First-principles data

Ir5CuAl4 (P4/mmm)
functional: r2SCAN
formation energy: -0.82 eV atom⁻¹

Al2Ga3PSb4 (R3m, no. 160), (11-20) surface plane, 6.4 Å thick layer
functional: r2SCAN
E_vac − E_VBM: 5.11 eV

Zn2BeMgO4 (I-42m, no. 121), substitutional Al on the Mg site, on 1 of 4 sublattice sites
functional: PBEsol
589 nm reflectivity: 3.054 %
real refractive index (589 nm): 1.421
extinction coefficient κ (λ = 589 nm): 0.040
real refractive index (193 nm): 2.024
extinction coefficient κ (λ = 193 nm): 0.483

HCoO2 (R-3m, no. 166), (10-10) surface plane, 4.1 Å thick layer
functional: PBEsol
specific surface energy: 1.80 J m-2